First-principles data

Task: estimate the r2SCAN result for the (211) Zr2W3Re surface [P4332].
Answer: surface energy 3.25 J/m²

Task: estimate the r2SCAN result for the (112) ScAl2Ge surface [I4/mmm].
Answer: surface energy 1.18 J/m²

Task: estimate the r2SCAN result for the (100) eta-Mo6Ni6C surface (ISPIN = 1).
Answer: surface energy 2.72 J/m²

Task: estimate the r2SCAN+rVV10 result for the (20-1) Ag2GeTe3 surface [Cc] (remark: may be polar).
Answer: surface energy 0.50 J/m²

Q: What does PBEsol give for the (110) Ca2Rh6B surface [Fm-3m]?
A: The surface energy is 1.85 J/m².

Q: What does r2SCAN give for the (210) surface of La2ZrO5 [Pnma]?
A: The surface energy is 0.81 J/m².

Task: estimate the r2SCAN result for the (010) Pb4TiO6 surface [Cc].
Answer: surface energy 0.36 J/m²

Q: What does r2SCAN+rVV10 give for the (001) surface of Cs2GeCl4 [Pnma] (another cut)?
A: The surface energy is 0.21 J/m².

Task: estimate the r2SCAN result for the (0001) Ir11Pt2HgSn12Bi2 surface [R-3m] (another termination).
Answer: surface energy 0.32 J/m²

Q: What does r2SCAN+rVV10 give for a (110) slab of carbon (C) [Immm]?
A: The surface energy is 0.10 J/m².
In experiments on C (graphite, P63/mmc), the mean surface energy is 0.11 J/m² (powder).

Q: What does r2SCAN give for the (110) NaSbSe2 surface [Fd-3m]?
A: The surface energy is 0.21 J/m².

Q: What does r2SCAN+rVV10 give for the (10-12) Zr5Bi3 surface [P63/mcm]?
A: The surface energy is 1.14 J/m².

Task: estimate the r2SCAN result for a (20-1) slab of potassium tetrachromate (K2Cr4O13) [P21/c] (ISPIN = 1).
Answer: surface energy 0.16 J/m²

Q: What does r2SCAN give for the (210) BaAu4In4 surface [P42/nmc]?
A: The surface energy is 0.65 J/m².

Q: What does PBEsol give for the (112) Ac3Co2Ni4B6C3 surface [I4/mmm] (ISPIN = 1)?
A: The surface energy is 1.47 J/m².

Task: estimate the r2SCAN result for the (110) ordered In0.5Ga0.5As surface [Pmc21].
Answer: surface energy 0.52 J/m²

Q: What does r2SCAN+U give for the (11-1) AlWO4 surface [C2/m]?
A: The surface energy is 1.64 J/m².

Task: estimate the r2SCAN result for the (111) chalcopyrite zinc tin nitride surface (remark: may be polar).
Answer: surface energy 1.67 J/m²

Task: estimate the r2SCAN result for the (10-11) surface of PrPtSn [P-62m].
Answer: surface energy 1.15 J/m²

Task: estimate the r2SCAN result for the (001) Pt7Si2Bi surface [I4/mmm].
Answer: surface energy 0.99 J/m²

Task: estimate the r2SCAN result for the (01-12) Ta7N9 surface [P321].
Answer: surface energy 1.94 J/m²

Task: estimate the r2SCAN result for the (021) Hf2ZnN surface [Cmcm].
Answer: surface energy 2.18 J/m²

Task: estimate the r2SCAN+U result for the (010) BaNdFeO4 surface [Pnma].
Answer: surface energy 1.07 J/m²

Task: estimate the r2SCAN+rVV10 result for the (110) Sc6Cu2O surface [P21/c].
Answer: surface energy 1.83 J/m²

Task: estimate the r2SCAN result for the (11-20) surface of Na12Li3CuMg4Mo12O48 [R-3].
Answer: surface energy 0.56 J/m²

Task: estimate the r2SCAN result for the (130) CsBa3Mg7Al9N16 surface [P1] (remark: may be polar).
Answer: surface energy 1.23 J/m²

Q: What does r2SCAN+rVV10 give for the (112) LiIr4Al3 surface [I4/mmm]?
A: The surface energy is 2.95 J/m².

Q: What does r2SCAN+rVV10 give for the (21-31) PdXe35 surface [P-6m2] (remark: perhaps lowered by a distortion)?
A: The surface energy is 0.04 J/m².

Q: What does r2SCAN+rVV10 give for the (01-13) KAc2SbTe2 surface [P-3m1]?
A: The surface energy is 0.49 J/m².

Task: estimate the r2SCAN result for the (01-12) Sc2CuAl3 surface [R-3m].
Answer: surface energy 1.60 J/m²

Task: estimate the r2SCAN result for the (10-1) Ca2CdO3 surface [C2/m].
Answer: surface energy 0.77 J/m²

Q: What does r2SCAN give for the (101) Sc5Ge4 surface [Pnma]?
A: The surface energy is 1.27 J/m².